ordered Ba0.5Sr0.5CaSn (space group Pmn21) by DFT-PBEsol → ΔEf -0.7 eV atom⁻¹
Cd3MgS2Se2 (space group R3m) by DFT-HSE06 → ΔEf -0.9 eV atom⁻¹
Cd4Bi (space group P-3m1) by BEEF-vdW → ΔEf 0.0 eV atom⁻¹
pentalithium aluminate (space group P2/m) by DFT (LDA) (remark: doubtful: it includes the strain energy of another functional's geometry) → ΔEf -2.4 eV atom⁻¹
Sr2PdCuP2 (space group P-6m2) by DFT-r2SCAN → ΔEf -1.0 eV atom⁻¹
PbZnCd2Se2Te2 (space group Cm) by OFR2 → ΔEf -0.5 eV atom⁻¹
ZrAuCu2 (space group Pmm2) by MS2 → ΔEf -0.2 eV atom⁻¹
TiV3C2 (space group P3m1) by DFT-PBEsol → ΔEf -0.5 eV atom⁻¹
Zr2CO (space group R-3m) by LAK (remark: doubtful: it includes the strain energy of another functional's geometry) → ΔEf -1.9 eV atom⁻¹
gamma-Ge3N4 (space group Fd-3m) by rev-vdW-DF2 → ΔEf -0.1 eV atom⁻¹; vs expt.: Ge3N4 (phase not stated): formation enthalpy = -15.7 kcal/mol (298 K)
PbCd2ZnSe4 (space group Pm) by DFT-HSE06 → ΔEf -0.6 eV atom⁻¹
Tl3TaS4 (space group I-43m) by PET-OMat-S (machine-learned potential) → ΔEf -0.7 eV atom⁻¹